(001)-oriented MnP-type NiSi surface, thickness t = 8.3 Å by GGA-PBE -> mean density of states in a window of roughly ±0.2 eV centred on EF 0.439 states/eV per atom
(11-20)-oriented AlB2-type HfB2 surface, thickness t = 4.7 Å by r²SCAN -> surface energy per unit area 3.62 J m⁻²
spinel MgGa2O4 by GFN1-xTB (tight binding) -> volume per atom 11.0 Å3/atom
monoclinic AgCu6 (space group No. 12) by EAM (force field) -> volume per atom 12.7 Å3/atom